Rh(acac)(CO)2(ads) → Rh(acac)(CO)(ads) + CO(ads) on Rh(111) at a precoverage of 11.4 Al nm⁻², 1.57 nm² cell, acac: acetylacetonate | rev-vdW-DF2 (remark: this method missed its lab check on clean surfaces' barriers; the surface itself rearranges; a bond is so stretched that an adsorbate may be little more than its pieces; it may split as it lands; the layer has a lower arrangement that the search missed; the search may have missed a lower arrangement of the layer) | ETS − EIS, with the adsorbed reactant as initial state: 0.72 eV
reaction IrCp(CO)2* → Ir(CO)2* + (Cp)* on Ir(211) precovered with 5.5 H per nm², surface cell area 1.82 nm² | optB88-vdW//rev-vdW-DF2 (remark: the same calculation in rev-vdW-DF2 missed its lab check on clean surfaces' barriers; an adsorbate's ring lies on the surface, and has nearly left its metal; the saddle is mainly another motion than the bond's breaking) | ETS − EIS, with the adsorbed reactant as initial state: 0.13 eV